DFT results

| Formula | System | Method | Remark | Result |
|---|---|---|---|---|
| near-interfacial silicon vacancy in a SiO<sub>2</sub>/Si<sub>0.75</sub>Ge<sub>0.25</sub> heterostructure ((110) orientation, Si<sub>0.75</sub>Ge<sub>0.25</sub> strained in plane to match silicon) | z = 2.9 Å into Si<sub>0.75</sub>Ge<sub>0.25</sub>, with z = 0 at interface 1, site surrounded by 2 Ge and 2 Si nearest neighbours | hybrid DFT (HSE06) | one site in one model | net spin moment (charge state -2) 0.00 μB; shortest distance across the vacancy, Si-Si (charge state -2) 2.46 Å |
| O dangling bond (backed by one Si) with Cl in place of the O near the interface of SiO2 on Si(110) | d<sub>int</sub> = 5.8 Å (in a-SiO<sub>2</sub>, from interface #1) | hybrid DFT (HSE06) | one site in one model | net spin moment (charge state 0) 0.00 μB; length of the Cl atom's shortest bond, to Si (charge state 0) 2.029 Å; intrinsic atomic orbital (IAO) charge of the Cl atom (charge state 0) -0.29 e |
| interstitial hydrogen near the HfO<sub>2</sub>/Ge(001) heterointerface | 0.1 Å into the Ge from interface 2, the lower (001) face of Ge against HfO2, bonded to 1 O at charge +1, bonded to 1 O at charge -1 | hybrid DFT (HSE06) | one site in one model; the H stays a proton, with its electrons on the stack's own atoms | net spin moment (charge state 0) 1 μB; length of the H atom's shortest bond, to O (charge state 0) 0.968 Å; intrinsic atomic orbital (IAO) charge of the H atom (charge state 0) 0.38 e; largest Hirshfeld spin of one atom, on Ge (charge state 0) 0.19 μB |
| free-standing GaSe monolayer with Pb at the Ga site | - | hybrid DFT (HSE06) | such sites, shapes and spins missed their lab check | net spin moment (charge -1) 0.0 μB; distance from the Pb atom to its nearest neighbour, Se (charge -1) 2.87 Å; Bader charge of the Pb atom (charge -1) 0.72 e |
| interstitial O near the interface of amorphous HfO2 on amorphous InGa3Zn2O8 | 2.5 Å into the amorphous HfO2 from interface 1, bonded to 2 Hf + 1 O at charge +2, bonded to 3 Hf + 1 Zn at charge -2 | hybrid DFT (HSE06) | one site in one model; the defect moves or rebonds away from this site | net spin moment (charge state 0) 0.00 μB; length of the O atom's shortest bond, to Zn (charge state 0) 1.958 Å; intrinsic atomic orbital (IAO) charge of the O atom (charge state 0) -0.92 e |
| V_Al near the interface of coherently strained Al<sub>0.25</sub>Ga<sub>0.75</sub>N on GaN(0001) | 3.5 Å into the Al<sub>0.25</sub>Ga<sub>0.75</sub>N from interface 2, the N-face (000-1) of GaN against Al<sub>0.25</sub>Ga<sub>0.75</sub>N, site bonded to 4 N | hybrid DFT (HSE06) | one site in one model; a broken-symmetry spin state | net spin moment (charge state +1) 0.00 μB; shortest distance across the vacancy, N-N (charge state +1) 3.55 Å; largest Hirshfeld spin of one atom, on N (charge state +1) -0.76 μB |
| Al on Sn's site in free-standing monolayer SnSe (puckered) | - | hybrid DFT (HSE06) | such sites, shapes and spins missed their lab check | net spin moment (charge +1) 0.0 μB; distance from the Al atom to its nearest neighbour, Se (charge +1) 2.39 Å; Bader charge of the Al atom (charge +1) 2.20 e; net spin moment (charge 0) 1 μB; distance from the Al atom to its nearest neighbour, Se (charge 0) 2.38 Å; Bader charge of the Al atom (charge 0) 2.19 e |
| single Si vacancy in the near-interface region of Si<sub>2</sub>N<sub>2</sub>O on (001)-oriented Si | 0.9 Å into the Si from interface 2, at a site bonded to 1 N + 1 O + 2 Si | hybrid DFT (HSE06) | one site in one model | net spin moment (charge state -2) 0.00 μB; shortest distance across the vacancy, O-Si (charge state -2) 1.69 Å |
| Mo_Si near the amorphous SiO<sub>2</sub>/MoS<sub>2</sub> monolayer heterointerface | a-SiO<sub>2</sub> side, 5.3 Å from interface 2, site with 4 O nearest neighbors | HSE06+D3(BJ) | one site in one model | net spin moment (charge state +1) 1 μB; length of the Mo atom's shortest bond, to O (charge state +1) 1.801 Å; intrinsic atomic orbital (IAO) charge of the Mo atom (charge state +1) 1.84 e; largest Hirshfeld spin of one atom, on Mo (charge state +1) 0.76 μB |
| N_O with added H near the a-Al<sub>2</sub>O<sub>3</sub>/a-In<sub>3</sub>GaZn<sub>2</sub>O<sub>8</sub> interface | d<sub>int</sub> = 0.1 Å (in a-In<sub>3</sub>GaZn<sub>2</sub>O<sub>8</sub>, from interface #1) | hybrid DFT (HSE06) | one site in one model; the passivant doesn't stay bonded at the defect | net spin moment (charge state +3) 1 μB; largest Hirshfeld spin of one atom, on N (charge state +3) 0.62 μB |
| interstitial oxygen near the HfO<sub>2</sub>/Si(001) heterointerface | 0.9 Å into the Si from interface 2, lower (001) face of Si against HfO<sub>2</sub>, bonded to 2 Si at charge 0 and to 2 Si at charge -2 | hybrid DFT (HSE06) | one site in one model; the defect moves or rebonds away from this site | net spin moment (charge state -2) 0.00 μB; length of the O atom's shortest bond, to Si (charge state -2) 1.615 Å; intrinsic atomic orbital (IAO) charge of the O atom (charge state -2) -0.92 e |
| interstitial hydrogen near the Al<sub>2</sub>O<sub>3</sub>/Ge(001) heterointerface | 0.7 Å into the amorphous Al2O3 from interface 1, the upper (001) face of Ge against Al2O3, bonded to 1 O at charge +1, bonded to 1 O at charge -1 | hybrid DFT (HSE06) | one site in one model; its depth differs with its charge | net spin moment (charge state +1) 0.00 μB; length of the H atom's shortest bond, to O (charge state +1) 0.957 Å; intrinsic atomic orbital (IAO) charge of the H atom (charge state +1) 0.41 e |
| O vacancy near the interface of a HfO<sub>2</sub> and SiO<sub>2</sub> bilayer on Si(110), HfO<sub>2</sub> outermost | site bound to 2 Si in amorphous SiO<sub>2</sub>, 0.2 Å from interface 1, where SiO<sub>2</sub> meets the upper (110) face of silicon | hybrid DFT (HSE06) | one site in one model | net spin moment (charge state -1) 1 μB; shortest distance across the vacancy, Si-Si (charge state -1) 3.84 Å; largest Hirshfeld spin of one atom, on Si (charge state -1) 0.54 μB |
| V_N–2H complex near the interface of Si<sub>3</sub>N<sub>4</sub> on the polar GaN faces | a-Si<sub>3</sub>N<sub>4</sub>/GaN(0001) Ga-face, interface 1, 5.1 Å into the a-Si<sub>3</sub>N<sub>4</sub> | hybrid DFT (HSE06) | one site in one model; the passivant doesn't stay bonded at the defect | net spin moment (charge state +1) 0.00 μB |
| Si vacancy near the interface of a SiO<sub>2</sub> layer on 4H-SiC(1-100) | site coordinated to 4 C in the 4H-SiC layer, at a distance of 5.6 Å from interface 2 | hybrid DFT (HSE06) | one site in one model; the defect moves or rebonds away from this site | net spin moment (charge state +2) 0.00 μB; shortest distance across the vacancy, C-C (charge state +2) 1.50 Å |
| interstitial O near the interface of amorphous HfO2 on amorphous In2O3 | 2.4 Å into the amorphous HfO2 from interface 1, bonded to 1 Hf + 2 O at charge +2, bonded to 2 Hf + 2 In at charge -2 | hybrid DFT (HSE06) | one site in one model; the defect moves or rebonds away from this site | net spin moment (charge state 0) 0.00 μB; length of the O atom's shortest bond, to Hf (charge state 0) 2.041 Å; intrinsic atomic orbital (IAO) charge of the O atom (charge state 0) -0.79 e |
| near-interfacial Ga_i defect in an a-Al<sub>2</sub>O<sub>3</sub>/a-InGa<sub>3</sub>Zn<sub>2</sub>O<sub>8</sub> stack | 1.8 Å past interface 1 into the amorphous InGa<sub>3</sub>Zn<sub>2</sub>O<sub>8</sub>, for q = +3 bound to 4 O, for q = +1 bound to 3 O + 1 Zn | hybrid DFT (HSE06) | one site in one model | net spin moment (charge state +2) 1 μB; length of the Ga atom's shortest bond, to O (charge state +2) 1.849 Å; intrinsic atomic orbital (IAO) charge of the Ga atom (charge state +2) 0.69 e; largest Hirshfeld spin of one atom, on Ga (charge state +2) 0.41 μB |
| interstitial hydrogen near the interface of amorphous Al<sub>2</sub>O<sub>3</sub> on (-201) β-Ga<sub>2</sub>O<sub>3</sub> | 5.0 Å into the β-Ga2O3 from interface 2, bonded to 1 O at charge +1, bonded to 2 Ga at charge -1 | hybrid DFT (HSE06) | one site in one model | net spin moment (charge state +1) 0.00 μB; length of the H atom's shortest bond, to O (charge state +1) 0.984 Å; intrinsic atomic orbital (IAO) charge of the H atom (charge state +1) 0.38 e |
| interstitial hydrogen near the Si<sub>3</sub>N<sub>4</sub>/Si(111) heterointerface | site in a-Si<sub>3</sub>N<sub>4</sub> at 0.8 Å from interface no. 2, bound to 1 N in the +1 state and to 1 Si in the -1 state | hybrid DFT (HSE06) | one site in one model; the H stays a proton, with its electrons on the stack's own atoms | net spin moment (charge state 0) 1 μB; length of the H atom's shortest bond, to N (charge state 0) 1.003 Å; intrinsic atomic orbital (IAO) charge of the H atom (charge state 0) 0.29 e; largest Hirshfeld spin of one atom, on Si (charge state 0) 0.51 μB |
| one N atom on free-standing monolayer 1H-MoS2 with O in place of one S of the upper face | where it lands from above | RPBE-D3(0) on r2SCAN+rVV10 geometries | - | net spin moment 1 μB |
| indium substituting for silicon near the interface of amorphous SiO<sub>2</sub> on amorphous InGaZnO<sub>4</sub> | a-SiO<sub>2</sub> side, 5.5 Å from interface 1, site with 4 O nearest neighbors | hybrid DFT (HSE06) | one site in one model | net spin moment (charge state -1) 0.00 μB; length of the In atom's shortest bond, to O (charge state -1) 1.971 Å; intrinsic atomic orbital (IAO) charge of the In atom (charge state -1) 1.36 e |
| H interstitial near the interfaces of ZrO<sub>2</sub> on SiO<sub>2</sub> on Si(001) | 0.4 Å into amorphous ZrO<sub>2</sub> from interface 2, the first SiO<sub>2</sub>/ZrO<sub>2</sub> interface, bonded to 1 O at charge +1 and to 2 Zr at charge -1 | hybrid DFT (HSE06) | one site in one model; the H stays a proton, with its electrons on the stack's own atoms | net spin moment (charge state 0) 1 μB; length of the H atom's shortest bond, to O (charge state 0) 0.975 Å; intrinsic atomic orbital (IAO) charge of the H atom (charge state 0) 0.39 e; largest Hirshfeld spin of one atom, on Zr (charge state 0) 0.37 μB |
| Ga vacancy with added 2 H near the interface of Si3N4 on the polar faces of Al0.25Ga0.75N | depth 3.2 Å in Al<sub>0.25</sub>Ga<sub>0.75</sub>N from interface 1 between metal-polar (0001) Al<sub>0.25</sub>Ga<sub>0.75</sub>N and Si<sub>3</sub>N<sub>4</sub> | hybrid DFT (HSE06) | one site in one model | net spin moment (charge state 0) 1 μB; largest Hirshfeld spin of one atom, on N (charge state 0) 0.75 μB |
| one F atom on free-standing monolayer 1H-WS2 with two S vacancies, one in each face and as close as they can be | at the transition state for passing through | rev-vdW-DF2 on r2SCAN+rVV10 geometries | bonds of the sheet break open | net spin moment 1 μB; size of the largest atomic moment that opposes the main one (in its PAW sphere) 0.70 μB; size of the largest atomic moment (in its PAW sphere) 0.73 μB |